* Ge3S4Se2 in C2/m: rVV10 theoretical band gap 0.0 eV
* Na2PbI4 in Cmmm, +2.4% (001) biaxial strain: DD-RSH-CAM theoretical smallest direct gap 4.726 eV
* SrAlGaB2O7 in R3, +3% (0001) biaxial strain: r2SCAN (remark: without LO-TO splitting) highest zone-center phonon frequency 1245 cm⁻¹
* Ga4C3 in R-3m, -1.6% (0001) biaxial strain: HISS theoretical smallest direct gap 2.993 eV, energy relative to the unstrained cell 9.296 meV/atom, mean in-plane stress, positive in tension -7.956 GPa
* ordered Ba2Si0.5Ge0.5Te4 in Pm: PBEsol theoretical band gap 0.5 eV
* double perovskite MgLa2GeO6, under 10 GPa: PBE0 lowest optical phonon at the zone centre (negative if imaginary) 41.84 cm⁻¹
* Sc3IrGa5 in P-62m: HSE06 theoretical band gap 0.0 eV
* Ta2MoAu in Fm-3m: MACE-MPA-0 (machine-learned potential) formation energy 0.0 eV per atom
* Co2Ge2Si in P-3m1: r2SCAN resistivity at 300 K 46 μΩ cm
* BeZn4S5 in I-4m2: HSE06 lowest optical phonon at the zone centre (negative if imaginary) 72.60 cm⁻¹
* Au3Ag in Pmm2: r2SCAN volume 18 Å³ per atom
* Rb2AuBr in R-3m, with the lattice vectors of Rb2AuCl: r2SCAN lowest optical phonon at the zone centre (negative if imaginary) 55.46 cm⁻¹, mean electronic relative permittivity 3.123, long-wavelength refractive index (mean over directions) 1.767, birefringence (extraordinary less ordinary index) -0.043
* ZrRh2 in Fd-3m: PBEsol volume 16 Å³ per atom
* ordered Mg0.5Cd0.5Se in Pmc2_1: r2SCAN volume 28 Å³ per atom
* AlBNAs in R3m, -1% biaxial strain in the (11-20) plane: PBEsol on HSE06 bands with spin–orbit coupling (remark: doubtful) hole mobility at 300 K (mean over directions) 301.6 cm²/(V s), hole mobility at 300 K (in the strained plane, on average) 289.4 cm²/(V s), hole mobility at 300 K (normal to the strained plane) 326.0 cm²/(V s)
* rhombohedral Al4C3 in R-3m, -1% (10-10) biaxial strain: DD-r2SCANH theoretical smallest direct gap 3.090 eV
* K2CaI3Br in Cm: PBEsol static dielectric constant 9
* Ca3In2Al in Cmmm: PET-MAD-S 1.6 (machine-learned potential) formation energy -0.4 eV per atom
* alpha-Sr2VO4, +2% (001) biaxial strain: r2SCAN density of states within about 0.2 eV of the Fermi level 0.397 states/eV per atom, spin polarisation near the Fermi level 99.49 %, largest spin moment on one atom 0.873 μB, energy relative to the unstrained cell 8.563 meV/atom, mean in-plane stress, positive in tension 4.208 GPa
* CaHfSb in P4/nmm: PBEsol (remark: without LO-TO splitting) highest zone-center phonon frequency 198 cm⁻¹
* Sr2CaLaIr in P4/mmm: HISS volume 41 Å³ per atom
* MgZrCu4 in F-43m: r2SCAN+SOC formation energy -0.2 eV per atom
* TiZn2 in P-3m1: PBEsol+DMFT theoretical band gap 0.0 eV
* Mn3Ge in I4/mmm, -1% biaxial strain in the (100) plane: r2SCAN (remark: not the ground state) lowest optical phonon at the zone centre (negative if imaginary) 177.0 cm⁻¹